{"formula": "CaLaGaSi", "sg": "Amm2", "case": "tin on the silicon site (Sn_Si), substitution level 1/7", "xc": "DFT-LDA", "remark": "doubtful: it includes the strain energy of another functional's geometry", "energy of substitution [eV]": -0.1}
{"formula": "Fe3CoPt4", "sg": "P4/mmm", "xc": "DFT (PBEsol)", "remark": "without LO-TO splitting", "highest-frequency Γ mode without LO–TO splitting [cm-1]": 270}
{"formula": "delafossite AgAlO2", "sg": "R-3m", "case": "copper on the aluminum site (Cu_Al), substitution level 1/7", "xc": "WC", "remark": "doubtful: it includes the strain energy of another functional's geometry", "energy of substitution [eV]": 6.7}
{"formula": "ZrCuSn", "sg": "P31m", "case": "neutral Cu interstitial, 27-atom cell, from the pure elements", "xc": "HSE06 hybrid DFT", "remark": "doubtful: it includes the strain energy of another functional's geometry", "E_form [eV]": 1.9}
{"formula": "In2SiO5", "sg": "P-1", "case": "neutral Si vacancy (site 1 of 2), 32-atom cell", "xc": "r2SCAN+D3(BJ)-ATM", "total spin magnetic moment of the cell [Bohr magnetons]": 4, "maximum site-projected spin moment [Bohr magnetons]": 0.954}
{"formula": "MgMn4O8", "sg": "C2", "case": "sulfur on the oxygen site (S_O) (site 4 of 4), substitution level 1/16", "xc": "DFT (PBEsol)", "energy of substitution [eV]": 2.8}
{"formula": "SrNiGe2", "sg": "P2/m", "case": "neutral germanium-site vacancy (V_Ge) (site 3 of 3), 32-site supercell", "xc": "r2SCAN+rVV10", "D(E) averaged from about 0.4 eV below to about 0.4 eV above EF [states/eV per atom]": 0.491}
{"formula": "HfPtNiZn", "sg": "F-43m", "xc": "TM", "remark": "doubtful: it includes the strain energy of another functional's geometry", "formation energy per atom [eV/atom]": -0.6}
{"formula": "RuZn2Si", "sg": "P63/mmc", "case": "(10-10)-oriented surface, thickness t = 10.3 Å", "xc": "DFT (PBEsol)", "remark": "doubtful", "D(E) averaged from about 0.2 eV below to about 0.2 eV above EF [states/eV per atom]": 0.435}
{"formula": "CoI3", "sg": "C2/m", "case": "nanosheet, 3-layer", "xc": "r2SCAN+rVV10", "conduction band minimum below the vacuum level [eV]": 4.7}
{"formula": "ordered Sc4CNSe1.5S0.5", "sg": "C2/m", "xc": "r2SCAN meta-GGA", "average volume per atom [Å3/atom]": 16}
{"formula": "β-Ca3N2", "xc": "r2SCAN meta-GGA", "computed largest Eg near the Fermi energy [eV]": 1.215, "computed energy separation between the highest filled and lowest empty states [eV]": 1.215, "observed": "Ca3N2 (α, anti-bixbyite, Ia-3): band gap 1.55 eV"}
{"formula": "AgInSn3", "sg": "C2/m", "xc": "DFT-LDA", "computed band gap [eV]": 0.0}
{"formula": "MgCdS2", "sg": "Cm", "xc": "PET-OMat-S (machine-learned potential)", "formation energy per atom [eV/atom]": -1.0}
{"formula": "CaMgTi2O6", "sg": "R3", "case": "silver on the magnesium site (Ag_Mg), substitution level 1/4", "xc": "r2SCAN meta-GGA", "total spin magnetic moment of the cell [Bohr magnetons]": 1, "maximum site-projected spin moment [Bohr magnetons]": 0.428}
{"formula": "ordered Hf0.5Zr0.5S1.5Te0.5", "sg": "Pm", "xc": "HSE06+D3", "mean interlayer d-spacing [Å]": 6.379}
{"formula": "Ca2PtZn3Ga4", "sg": "P-4m2", "case": "neutral platinum antisite on the gallium site (Pt_Ga) (site 2 of 3), 30-site supercell", "xc": "BLYP", "D(E) averaged from about 0.4 eV below to about 0.4 eV above EF [states/eV per atom]": 0.428}
{"formula": "chalcopyrite MgSiAs2", "case": "manganese on the silicon site (Mn_Si), substitution level 1/8", "xc": "HSE06 hybrid DFT", "remark": "doubtful: it includes the strain energy of another functional's geometry", "energy of substitution [eV]": 1.5}
{"formula": "Mg6Pd2Zn", "sg": "P-3m1", "case": "silver on the magnesium site (Ag_Mg) (next to 3 Mg, 3 Pd and 1 Zn), substitution level 1/24", "xc": "r2SCAN+SOC", "D(E) averaged from about 0.4 eV below to about 0.4 eV above EF [states/eV per atom]": 0.280}
{"formula": "Cu5Zn6", "sg": "Immm", "case": "neutral Zn vacancy (11-fold site), 33-atom cell", "xc": "r2SCAN meta-GGA", "remark": "doubtful", "D(E) averaged from about 0.4 eV below to about 0.4 eV above EF [states/eV per atom]": 0.282}
{"formula": "Ta3Mo", "case": "(001) film, about 11 Å thick ({332} on the underlying cubic axes), with W for the outermost Ta", "xc": "HISS", "E_vac − EF [eV]": 4.4}
{"formula": "Hf5TaRu6", "sg": "Immm", "case": "(001)-oriented surface, thickness t = 6.8 Å", "xc": "r2SCAN+SOC", "E_vac − EF [eV]": 4.4}
{"formula": "ordered In0.2Ga0.8As", "sg": "I-4m2", "case": "(100)-oriented surface, thickness t = 4.1 Å", "xc": "r2SCAN+rVV10", "ionization potential [eV]": 5.3}
{"formula": "CoAgAl2", "sg": "I-4m2", "xc": "r2SCAN meta-GGA", "lattice parameter a [Å]": 3.664, "c-axis length [Å]": 8.162, "ρ_calc [g/cm^3]": 6.690, "average nearest-neighbor distance ⟨dNN⟩ [Å]": 2.591, "smallest interatomic separation [Å]": 2.591}